First-principles data

Sr2Cu2Ga (space group Immm, #71) by BEEF-vdW (remark: doubtful: it includes the strain energy of another functional's geometry) => E_form -0.22 eV/atom
GaAsO4 (space group Cmmm, #65) by SevenNet-0 (machine-learned potential) (remark: without LO-TO splitting) => highest optical phonon frequency at Γ 791 cm⁻¹
TaMo2Si2C5 (space group P3m1, #156) by HSE06 => volume per atom 11.9 Å^3/atom
α-PbO2-type SnO2, +2.4% biaxial strain in the (001) plane, other dimensions held by rigid-ion Morse (force field) => elastic strain energy 19.14 meV per atom, mean biaxial stress (tension positive) 10.15 GPa
CaYB2O6 (space group R-3, #148) by rMS-RPBEl => volume per atom 12.9 Å^3/atom
TeAsBr (space group P6_3mc, #186) by r2SCAN+D3(BJ) => E_form -0.34 eV/atom
LiMg2NTe (space group P4/mmm, #123) by PET-OMAD-S (machine-learned potential) (remark: without LO-TO splitting) => highest optical phonon frequency at Γ 520 cm⁻¹
BaCaAuAs (space group F-43m, #216) by HSE12s => calculated E_gap 0.73 eV
ordered TiS1.5Te0.5 (space group Pmn2_1, #31) by r2SCAN+rVV10 => bulk modulus B 31 GPa
FrCdCl3 (space group Pm-3m) by PBEsol => Poisson's ratio ν_H in the Hill approximation 0.299, isotropic aggregate V_P 3.373 km s⁻¹, v_t (polycrystal) 1.806 km s⁻¹, Debye temperature (elastic) 196.4 K
cubic perovskite CsCaBr3 (space group Pm-3m, #221), +1% uniaxial strain along [001] by r2SCAN+D3(BJ) => elastic strain energy 0.492 meV per atom, uniaxial tensile stress (negative in compression) 0.483 GPa
GeBi4Te7 (space group P-3m1, #164), -2.4% uniaxial strain along [11-20], other dimensions held by r2SCAN+rVV10 => average nearest-neighbour interatomic distance 3.036 angstrom, distance from tellurium to the closest atom in its first coordination shell 2.973 angstrom, d_max from Te to its first coordination shell 3.256 angstrom